formula & space group & system & theory & remark & result \\
\hline
molybdenum & Im-3m, #229 & Ru_Mo–S_Mo defect pair, periodic simulation cell of 108 sites & PBEsol on rescaled r2SCAN geometries & the same calculation in r2SCAN missed its lab check on indium's pairs in Cu and Ag & binding energy E$_{b}$ in the most energetically favorable arrangement identified (positive values indicate attraction) 0.338 eV \\
nickel monosilicide & Pnma, #62 & As_Si–N_Ni pair with N off-center, isostructural with MnP, 96 atomic sites per supercell & PBEsol on rescaled r2SCAN geometries & not checked against measurements; may include binding to the vacancy beside N; the interaction reaches far, so further shells and periodic images may matter & binding energy E$_{b}$ in the most energetically favorable arrangement identified (positive values indicate attraction) 0.255 eV \\
CuAl2 & I4/mcm & Mn-H pair (Mn on Cu's site and interstitial H), θ phase structure, 96-site supercell, 4.38 Å apart, sharing no host neighbours, H beside 2 Al & PBEsol on rescaled r2SCAN geometries & not checked against measurements; the functionals find different magnetic states & E$_{b}$ (positive if bound) -0.008 eV \\
elemental ruthenium & P6$_{3}$/mmc, #194 & Mn_Ru + N_i defect complex, 96-site supercell, pair separation 1.90 Å, 2 common host neighbors, N coordinated by 5 Ru & PBEsol on rescaled r2SCAN geometries & not checked against measurements; the functionals find different magnetic states & E$_{b}$ (positive if bound) 0.588 eV \\
copper & Fm-3m, #225 & substitutional Mo-Mo pair on Cu sites, supercell of 108 sites, pair distance 3.65 Å, ideal sites 3.57 Å apart, 4 shared host neighbours & PBEsol on rescaled r2SCAN geometries & the same calculation in r2SCAN missed its lab check on indium's pairs in Cu and Ag; the interaction reaches far, so further shells and periodic images may matter & E$_{b}$ (positive if bound) 0.118 eV \\
Al & Fm-3m & Mn-F pair (Mn on Al's site and F off-centre on a vacant Al site), 108-site supercell & PBEsol on rescaled r2SCAN geometries & the same calculation in r2SCAN missed its lab check on indium's pairs in Cu and Ag; may include binding to the vacancy beside F; may not be converged with the k-mesh & binding energy E$_{b}$ in the most energetically favorable arrangement identified (positive values indicate attraction) 0.085 eV \\